Computed values

At the r²SCAN level, La2Mo3O12 in P-421m shows a first-neighbor distance r(Mo–O) of 1.75 Å and a first-neighbor distance r(La–O) of 2.38 Å.
According to r2SCAN+rVV10, a (0 0 1)-oriented surface of Sr(H2PO2)2 (strontium phosphinate) in C2/c, monoclinic (HO termination above O, from the bulk band edges) has an E_vac − E_VBM of 7.35 eV.
At the r²SCAN level, a neutral In vacancy in Ca9In3O2 in C2/m (site 4i at 0.16 0 0.66, In-rich) shows an E_form of 2.19 eV.
According to r²SCAN, a (10-11)-oriented surface of black dioptase (copper(II) metasilicate) (Cu termination above 2 O) has a calculated band gap energy at the crystal face of 1.23 eV.